Simulation summary

scandium gallium aluminum oxide (Sc2GaAlO6) (Cm) (at 7.5 GPa) was studied in DFT (PBE), where its lattice constant a equals 11.99 Å, its lattice constant b equals 3.132 Å, its lattice constant c equals 5.745 Å, its density equals 4.364 g/cm³, its mean distance to the nearest neighbour equals 1.891 Å and its shortest distance from Sc to its first shell of neighbours equals 1.990 Å.

Within DFT (PBEsol), hafnium selenide (HfSe2) (P4_2/nmc) is found to have a volume of 22.9 Å³/atom.

Within DFT (PBEsol), Ga2AsSb (Pmm2) (remark: doubtful) is found to have a density of states within about 0.2 eV of the Fermi level of 0.356 states/eV per atom and a mean Fermi velocity of 10.43 10⁵ m/s.

Within AM05, delafossite YCuO2 (R-3m) (at 1.5 GPa) (remark: doubtful) is found to have a mean electron effective mass of 0.66 m_e.

Within DFT (LDA), magnesium cadmium zinc sulfide (Mg2CdZnS4) (Cm) is found to have a formation energy of -1.16 eV/atom.

Within r2SCAN+SOC, In (Pm-3m) is found to have a density of states within about 0.2 eV of the Fermi level of 0.533 states/eV per atom and a mean Fermi velocity of 13.62 10⁵ m/s.

Within LAK, Hg2AsF (P-6m2) (+1.5% biaxial strain in the (0001) plane, other dimensions held) is found to have a density of states within about 0.2 eV of the Fermi level of 0.273 states/eV per atom and a mean Fermi velocity of 6.087 10⁵ m/s.

gallium aluminum phosphide (GaAl5P6) (Cm) (+1% biaxial strain in the (100) plane) was studied in DFT (LDA), where its calculated smallest direct gap equals 1.752 eV.

Within DFT (PBEsol), lead tin titanium oxide (Pb3SnTi2O9) (Pmm2) is found to have a mean electron effective mass of 0.58 m_e.

cadmium manganese sulfide (Cd2MnS3) (Imm2) was studied in DFT (PBEsol), where its net magnetic moment equals 0.83 μB/atom.

Within DFT (PBE), Sr2ZrTiO6 (Pmm2) (on the lattice of Ba2ZrTiO6) is found to have a calculated smallest direct gap of 2.754 eV.

Within r2SCAN+rVV10, boron carbide (B13C2) (+1.5% biaxial strain in the (10-10) plane) is found to have a density of states within about 0.4 eV of the Fermi level of 0.205 states/eV per atom.